{"compound": "rhombohedral AgCuAl", "space_group": "No. 160", "method": "PET-OMAD-S (machine-learned potential)", "remark": "without LO-TO splitting", "top optical phonon [cm⁻¹]": 302}